Calculations on Mg3(BO3)F3 in P63/m with DFT (r2SCAN) yield a mass per unit volume of 3.04 g/cm^3, a decomposition energy (negative if stable) of -22 meV/atom and a cohesive energy E_c of 5.59 eV atom⁻¹. In experiments on it, the density is 2.96 g/cm³ (nocerine).